Simulation summary

## PbSn2Ir3 (R32)
DFT (PBEsol) results
near-Fermi-level density of states (DOS, window half-width ≈ 0.4 eV): 0.486 states/eV per atom
arithmetic mean of the Voigt and Reuss shear moduli: 57.01 GPa
aggregate Young's modulus Y (VRH): 153.2 GPa
max. Γ phonon freq. (computed cell): 194.6 1/cm
mixing energy relative to IrSn and IrPb in the P63/mmc structure: 2.419 meV per atom
Poisson's ratio from the Hill-averaged bulk and shear moduli: 0.343

## Cu2ScMg (Fm-3m), biaxially strained by -2% in the (111) plane
HSE06 hybrid DFT results
V/N: 16.0 Å³ per atom

## Mg4RhPd2Au (R-3m)
r2SCAN+SOC results
V/N: 15.8 Å³ per atom

## Sn3Hf2S4Se6 (P3m1)
PBEsol0 results
calculated minimum direct band gap: 2.363 eV

## ordered ZnS0.5Te0.5 (P3m1), uniaxially strained by +1.5% along [0001]
sX-LDA results
calculated VBM–CBM gap: 0.87 eV
lab value: unstrained ZnS0.5Te0.5 (alloy): band gap 2.36 eV

## Cu2AgSbSe4 (I-42m)
PET-MAD-S 1.6 (machine-learned potential) results
lowest optical-branch frequency at the BZ center (negative for an imaginary mode): 31.87 1/cm
average lattice thermal conductivity at 300 K: 1.245 W/(m K)
phonon thermal conductivity κph in the plane normal to c at 300 K: 1.367 W/(m K)
phonon thermal conductivity along the c-axis at 300 K: 1.000 W/(m K)
average lattice thermal conductivity of the isotopically pure crystal at 300 K: 1.248 W/(m K)

## Sc6Mg2BO (Fm-3m)
DFT (PBEsol) results
V/N: 19.2 Å³ per atom

## Sc2Pb (P63/mmc), on the lattice of Sc2Sn
r2SCAN-L results
calculated VBM–CBM gap: 0.00 eV

## Cu2NiSc3 (Cmmm), P = 4 GPa
DFT-LDA results
near-Fermi-level density of states (DOS, window half-width ≈ 0.2 eV): 0.699 states/eV per atom

## CaAg2SiSTe3 (Cm)
r2SCAN meta-GGA results
lowest optical-branch frequency at the BZ center (negative for an imaginary mode): 13.71 1/cm
average high-frequency dielectric constant: 7.258
orientationally averaged refractive index in the long-wavelength limit: 2.694

## RhIrBaO6 (P312)
SevenNet-0 (machine-learned potential) results
lowest optical-branch frequency at the BZ center (negative for an imaginary mode): 81.61 1/cm

## ScSBr (C2/m)
BEEF-vdW results
remark: without LO-TO splitting
top zone-centre optical mode: 325 1/cm